First-principles data

B2CGdPt2 (space group I4/mmm); DFT (r2SCAN); density 12.42 g/cm³; energy above competing phases 37 meV/atom; cohesive energy 6.59 eV/atom; states at Fermi level 0.35 per eV per atom
B2BeF2O3 (space group R3); DFT (PBE); density 2.82 g/cm³; energy above competing phases 74 meV/atom; cohesive energy 6.12 eV/atom
Ag4AlCa4 (space group I4/mmm); DFT (PBEsol); density 4.48 g/cm³; states at Fermi level 0.66 per eV per atom
Ag2AsCs (space group I4_1/amd); r2SCAN+rVV10; density 5.20 g/cm³; cohesive energy 2.71 eV/atom
Ni4O8Rb (space group C2/m); r2SCAN+rVV10; density 4.13 g/cm³; energy above competing phases 7 meV/atom; cohesive energy 4.48 eV/atom; states at Fermi level 0.22 per eV per atom
BSe3Tl3 (space group P2_1/m); r2SCAN+rVV10; density 7.53 g/cm³; energy above competing phases -7 meV/atom; cohesive energy 3.45 eV/atom
RbOH·3H2O (space group Amm2); r2SCAN+rVV10; density 2.48 g/cm³; energy above competing phases 14 meV/atom; cohesive energy 3.58 eV/atom
Nb7Sb (space group Im-3m); DFT (PBE); density 8.70 g/cm³; energy above competing phases 54 meV/atom; cohesive energy 6.54 eV/atom; states at Fermi level 0.71 per eV per atom
FeCr2O4 (space group I41/amd); r2SCAN+U; density 5.02 g/cm³; energy above competing phases -50 meV/atom; vs measured: FeCr2O4 (chromite, spinel, Fd-3m): density = 5.09 g/cm³ (298 K)
CoHO2 (space group R-3m); DFT (r2SCAN); density 5.05 g/cm³; energy above competing phases -22 meV/atom; cohesive energy 4.43 eV/atom; vs measured: density = 4.72 g/cm³
Li17Sr2 (space group C2/m); DFT (r2SCAN); density 1.02 g/cm³; energy above competing phases 10 meV/atom; cohesive energy 1.59 eV/atom; states at Fermi level 0.49 per eV per atom
BaI2O6 (space group C2/c); DFT (r2SCAN); density 4.81 g/cm³; energy above competing phases -142 meV/atom; cohesive energy 3.54 eV/atom; vs measured: density = 5.23 g/cm³ (293 K)
Cs4Cu3F8 (space group I4/mmm); DFT (PBE); density 3.98 g/cm³; energy above competing phases 48 meV/atom; cohesive energy 3.58 eV/atom
Sm2Mg3Os (space group P4/mmm); DFT (PBEsol); density 6.49 g/cm³; states at Fermi level 0.49 per eV per atom
As3Ca5 (space group I4/mcm); DFT (PBE); density 3.27 g/cm³; energy above competing phases 50 meV/atom; cohesive energy 3.37 eV/atom; states at Fermi level 0.06 per eV per atom; vs measured: As3Ca5 (Mn5Si3 type, P63/mcm): density = 3.42 g/cm³ (X-ray density)
Ru4SbTe7 (space group Pm); vdW-DF-cx; density 8.66 g/cm³; energy above competing phases 35 meV/atom; states at Fermi level 0.34 per eV per atom